derived from HSE06, and from the Bethe-Salpeter equation (on r²SCAN's bands, from G0W0's gap), with any spin-orbit correction gives monoclinic Dy2O3 (No. 12) a lowest bright exciton energy (incl. any SOC shift) of 5.96 eV.
derived from HSE06, and from the Bethe-Salpeter equation (on r²SCAN's bands, from G0W0's gap), with any spin-orbit correction predicts that monoclinic LiDy2TaO6 (No. 14) (gap: G0W0) has a lowest bright exciton energy (incl. any SOC shift) of 5.43 eV.